r2SCAN+U predicts that BaCo(CO3)2 (P-1) has an occupation n_5p per Ba atom of 6.0, an occupied Ba 5p band centre relative to the VBM of -11.10 eV, an occupation n_3d per Co atom of 7.2, an occupied Co 3d band centre relative to the VBM of -2.45 eV, an occupation n_2p per C atom of 1.4 and an occupied C 2p band centre relative to the VBM of -6.56 eV.

r2SCAN gives Nb3Mn8Ru (P3m1) an occupation n_4d per Nb atom of 4.4, an occupied Nb 4d band center relative to the Fermi level of -2.09 eV, an occupation n_3d per Mn atom of 5.7, an occupied Mn 3d band center relative to the Fermi level of -2.96 eV, an occupation n_4d per Ru atom of 7.4 and an occupied Ru 4d band center relative to the Fermi level of -2.35 eV.

r2SCAN predicts that BaRhIn4 (Pmma) has an occupation n_5p per Ba atom of 5.9, an occupied Ba 5p band center relative to the Fermi level of -13.75 eV, an occupation n_4d per Rh atom of 8.5, an occupied Rh 4d band center relative to the Fermi level of -2.28 eV, an occupation n_5s per In atom of 1.2 and an occupied In 5s band center relative to the Fermi level of -5.36 eV.

r2SCAN gives Sc8P3Se4S (R-3m) an occupation n_3p per S atom of 4.8 and an occupied S 3p band center relative to the Fermi level of -5.51 eV.